| Crystal | Symmetry | Functional | Remark | Result |
|---|---|---|---|---|
| Mg3HgTe4 | P-43m | GW (G0W0 from r²SCAN) | - | calculated least direct gap 2.49 eV; quasiparticle weight at valence top 0.77; quasiparticle weight at conduction bottom 0.79; calculated band gap with spin-orbit coupling 2.24 eV; calculated least direct gap with spin-orbit coupling 2.24 eV |
| trigonal yttrium magnesium indium chloride (YMgInCl6) | No. 163 | HSE06 | - | calculated least direct gap 4.48 eV; calculated band gap with spin-orbit coupling 4.45 eV |
| Ba2NpCl8 | C2/m | HSE06 | - | calculated least direct gap 2.79 eV |
| triclinic SrB2O(OH)6·2H2O | No. 2 | HSE06 | - | calculated least direct gap 7.18 eV; calculated band gap with spin-orbit coupling 7.10 eV |
| CaRuO3 | Cmcm | HSE06 | - | calculated least direct gap 1.84 eV |
| stannite CoCu2SiS4 | - | HSE06 | - | calculated least direct gap 2.29 eV |
| triclinic FeCd2GeO4 | No. 1 | HSE06 | - | calculated least direct gap 2.01 eV |
| trigonal VCeSbO6 | No. 163 | HSE06 | - | calculated least direct gap 1.45 eV; calculated band gap with spin-orbit coupling 1.29 eV |
| monoclinic RhSF | No. 14 | HSE06 | - | calculated least direct gap 1.80 eV; calculated band gap with spin-orbit coupling 1.58 eV |
| EuBO3 | P-1 | HSE06 | - | calculated least direct gap 2.85 eV |
| orthorhombic CdSrBaSbP | No. 36 | HSE06 | - | calculated least direct gap 1.02 eV; calculated band gap with spin-orbit coupling 0.96 eV; calculated least direct gap with spin-orbit coupling 0.96 eV |
| monoclinic francium uranium sulfide (Fr2U3S8) | No. 12 | HSE06 | - | calculated least direct gap 0.65 eV |
| Fr3Na(O2)4 | I-42m | r2SCAN | - | calculated least direct gap 0.80 eV; calculated band gap with spin-orbit coupling 0.76 eV |
| monoclinic C19H16N4O | No. 9 | HSE06 | - | calculated least direct gap 3.66 eV; calculated band gap with spin-orbit coupling 3.66 eV |
| rhombohedral sodium nickel ruthenium oxide (NaNi2RuO6) | No. 146 | r²SCAN+U | - | calculated least direct gap 1.26 eV |
| trigonal strontium bismuth niobium oxide (SrBiNbO6) | No. 163 | HSE06 | - | calculated least direct gap 3.10 eV; calculated band gap with spin-orbit coupling 3.03 eV; calculated least direct gap with spin-orbit coupling 3.12 eV |
| monoclinic gallium vanadium oxide (GaVO4) | No. 12 | HSE06 | - | calculated least direct gap 3.84 eV; calculated band gap with spin-orbit coupling 3.70 eV |
| triclinic calcium chromium nitride (Ca4CrN4) | No. 2 | HSE06 | - | calculated least direct gap 1.69 eV |
| orthorhombic barium strontium telluride (Ba2SrTe3) | No. 71 | HSE06 | - | calculated least direct gap 2.75 eV; calculated band gap with spin-orbit coupling 2.03 eV; calculated least direct gap with spin-orbit coupling 2.57 eV |
| monoclinic SrN2H6Br2 | No. 12 | HSE06 | - | calculated least direct gap 5.68 eV; calculated band gap with spin-orbit coupling 5.60 eV |
| orthorhombic Na2DyMoO8P | No. 73 | HSE06 | 4f levels left out | calculated least direct gap 5.76 eV |
| orthorhombic platinum fluoride (PtF4) | No. 19 | HSE06 | - | calculated least direct gap 3.16 eV; calculated band gap with spin-orbit coupling 3.02 eV; calculated least direct gap with spin-orbit coupling 3.02 eV |
| Cs2LaCuCl6 | Fm-3m | HSE06 | - | calculated least direct gap 4.34 eV; calculated band gap with spin-orbit coupling 4.08 eV |
| triclinic C20H15NO3 | No. 2 | HSE06 | - | calculated least direct gap 2.80 eV; calculated band gap with spin-orbit coupling 2.74 eV |
| orthorhombic strontium lanthanum copper selenide (SrLaCuSe3) | No. 63 | HSE06 | - | calculated least direct gap 2.29 eV; calculated band gap with spin-orbit coupling 1.94 eV |
| Ba3V2Se8 | R-3m | HSE06 | - | calculated least direct gap 1.75 eV; calculated band gap with spin-orbit coupling 1.50 eV |
| BaSrAl4O8 | P-31m | r2SCAN | - | calculated least direct gap 5.22 eV |
| triclinic CrMn3P6Te2O24 | No. 1 | HSE06 | - | calculated least direct gap 3.13 eV; calculated band gap with spin-orbit coupling 2.62 eV |
| AgNi2IO6 | R3 | HSE06 | - | calculated least direct gap 2.04 eV; calculated band gap with spin-orbit coupling 1.90 eV |
| monoclinic cesium rubidium thallium fluoride (Cs3RbTl2F6) | No. 12 | HSE06 | - | calculated least direct gap 5.29 eV; calculated band gap with spin-orbit coupling 4.95 eV; calculated least direct gap with spin-orbit coupling 5.13 eV |
| pyrochlore Ir2La2O7 | - | HSE06 | - | calculated least direct gap 0.72 eV |
| orthorhombic AsPS3 | No. 46 | HSE06 | - | calculated least direct gap 2.66 eV; calculated band gap with spin-orbit coupling 2.54 eV |